{"formula": "clean Si(001)-2x1", "case": "reaction Si3H8(g) → Si2H5* + SiH3* (dissociative adsorption; the two halves go to facing atoms of two dimer rows) at whichever two nearby dimer atoms give the lowest path (bare Si and bare Si), 2.36 nm² slab cell", "xc": "transition-state theory on r2SCAN+rVV10", "remark": "this method missed its lab check on barriers; a lower path may exist; a state with two lone dangling bonds may have a lower, spin-polarized form; its electronic state is in doubt", "log10 of the rate constant in s⁻¹ from the adsorbed state at 800 °C": 8.0, "log10 of the rate constant in s⁻¹ from the adsorbed state at 1000 °C": 8.8}
{"formula": "α-cristobalite SiO2(101) with 4.9 single silanols per nm²", "case": "etch step (*O)2(*S)SiF + HF(g) + HF(g) → (*O)(*S)SiF2 + *OH + HF(g) (HF breaking the Si-O back bond, with a second HF as the proton's relay; S in place of one of the site's O neighbours), 1.63 nm² cell", "xc": "transition-state theory on rev-vdW-DF2//r2SCAN+rVV10", "remark": "r2SCAN+rVV10 missed its lab check on barriers; a higher saddle may lie on the way", "log10 of the rate constant (s⁻¹) from the adsorbed state at 25 °C": -14.7, "log10 of the rate constant (s⁻¹) from the adsorbed state at 250 °C": -3.4, "log10 of the rate constant (s⁻¹) from the adsorbed state at 600 °C": 2.6}
{"formula": "otherwise H-covered Si(001)-2×1, with its top three layers of Ge", "case": "reaction Cl* + H* → HCl(g) (recombinative desorption) at neighbouring atoms of two dimers in one row (Ge-Cl and Ge-H), 2.36 nm² slab cell", "xc": "transition-state theory on r2SCAN+rVV10", "remark": "this method missed its lab check on barriers; the saddle may be that of another motion", "log10 of the rate constant in s⁻¹ at 400 °C": -3.4, "log10 of the rate constant in s⁻¹ at 600 °C": 0.9, "log10 of the rate constant in s⁻¹ at 800 °C": 3.5, "log10 of the rate constant in s⁻¹ at 1000 °C": 5.3}